PET-OMat-S (machine-learned potential) run on rhombohedral ordered Hf0.5Zr0.5Se2 (R-3m) finished: volume = 22.3 Å³ per atom
DFT (PBEsol) run on ζ-Nb4C3, neutral N at an interstitial site (N_{i}), 28 atoms/cell finished: density of states within about 0.4 eV of the Fermi level = 0.321 states/eV per atom